Formula & Symmetry & System & Functional & Remark & Result \\
\hline
Ag$_{6}$InGa$_{8}$ & R$\bar{3}$ & neutral $\mathrm{v_{Ag}}$ defect, 30-atom supercell & vdW-DF-cx & - & electronic DOS in a window of about ±0.4 eV centered on the Fermi energy 0.303 states/eV per atom \\
V$_{7}$Rh & I4/mmm & - & LDA & - & electronic DOS in a window of about ±0.4 eV centered on the Fermi energy 1.009 states/eV per atom \\
CaMgMo$_{2}$O$_{8}$ & P2 & - & MACE-MPA-0 (machine-learned potential) & - & cell volume per atom 12 Å3/atom \\
Y$_{2}$IrSi$_{2}$ (100) surface & P4/mbm & 12.9 Å thin film & PBEsol & - & surface energy 1.7 J/m2 \\
InGaSb$_{2}$ & Pm & $\mathrm{S_{Sb}}$ defect (site 5 of 6), 1/12 substitution & PBEsol & doubtful & energy of substitution -0.5 eV \\
Sr3Ca3Sn2Si & P-62c & - & HSE06 & - & computed VBM–CBM gap 0.5 eV \\
MgCdTe$_{2}$ & Pmc2$_{1}$ & $\mathrm{Se_{Te}}$ defect (site 1 of 2), Se doping level: 6.25% & r2SCAN & - & computed widest gap in the density of states around E$_{F}$ 1.986 eV; computed HOMO-LUMO energy gap ΔE$_{HL}$ 1.986 eV \\
La$_{3}$GeS$_{2}$ (001) surface & Immm & 6.3 Å thin film & r2SCAN & - & vacuum work function 2.1 eV \\
Sc$_{3}$PdCu$_{8}$ & P3m1 & - & r2SCAN & - & unit-cell parameter a 4.917 Å; c 8.083 Å \\
Au$_{3}$Bi$_{5}$Sb & P31m & - & HSE06 & doubtful: it includes the strain energy of another functional's geometry & E$_{f}$ 0.0 eV per atom \\
Mg$_{3}$AuAg$_{2}$ & - & (101)-oriented film, ≈9-Å-thick layer, film plane {310} in the underlying cubic frame & PBEsol & - & unit-cell parameter a 3.307 Å; unit-cell edge length b 10.18 Å; ⟨d$_{NN}$⟩ 2.770 Å; thickness excluding van der Waals radii 8.070 Å \\
paramontroseite vanadium(IV) oxide & - & $\mathrm{Pb_{V}}$ defect, Pb doping level: 12.5% & r²SCAN+rVV10 & - & electronic DOS in a window of about ±0.4 eV centered on the Fermi energy 0.217 states/eV per atom; spin polarization near E$_{F}$ 91.30 %; net spin magnetisation per cell 5 μ_B; maximum local spin moment 0.979 μ_B \\
La$_{4}$Lu$_{2}$IrTe$_{2}$ & Amm2 & - & PBEsol & - & cell volume per atom 28 Å3/atom \\
Ag2GaAlO4 & I-4 & - & MACE-MPA-0 (machine-learned potential) & - & E$_{f}$ -1.7 eV per atom \\
SnSi$_{3}$C & Cm & neutral $\mathrm{v_{Sn}}$ defect (4-fold site), 30-atom supercell & HSE06 & - & electronic DOS in a window of about ±0.4 eV centered on the Fermi energy 0.166 states/eV per atom \\
MgZn2Te3 & C2221 & - & HSE06 & - & computed VBM–CBM gap 2.4 eV \\